Computed values

[Mg(C$_{6}$H$_{4}$O$_{2}$)(H$_{2}$O)$_{4}$] dissolved in water, octahedral, singlet, ligand bound by 2 phenolic O; ligand, in any protonation state: catecholate / ωB97M-V/SMD//B3LYP-D4 with no outer waters / Wiberg bond order from Mg to the ligand's phenolic O: 0.12 / lowest Mg–OH2 Wiberg bond index: 0.08 / maximum magnesium–water bond order (Wiberg): 0.09